Simulation summary

At the HSE06 level, interstitial H near the interface of GeO2 on Ge(001) (0.3 Å into the amorphous GeO2 from interface 2, bonded to 1 O at charge +1, bonded to 1 Ge at charge -1) (remark: one site in one model; one charge is only metastable; its rebonding leaves an atom further out short of a bond; this method missed its lab check; includes rebonding) shows a vertical trap level E$_T$ − E$_V$(Ge) for charge 0 → +1 of 0.02 eV, an E$_{relax}$ after vertical transition (0 → +1) of 1.56 eV and a configuration coordinate displacement ΔQ for the +1/0 transition of 18.3 amu^½ Å.